Calculated properties

Q: What does rev-vdW-DF2 give for Rh(CH2CHCH2) adsorbed on Rh(111)?
A: The minimum Rh-Rh bond length between adsorbate and surface is 2.47 Å, the longest Rh-C bond length in the adsorbate is 2.15 Å, the d(C–H) in the adsorbate is 1.09 Å and the C–C bond length in the adsorbate is 1.42 Å.